## Al3 Co1 Cu1 (11-20) [P3m1, no. 156], no spin
DFT (r2SCAN) results
surface energy γ: 1.77 J m⁻²

## Hf6 N1 O1 (11-23) [R-3, no. 148]
DFT (r2SCAN) results
surface energy γ: 2.06 J m⁻²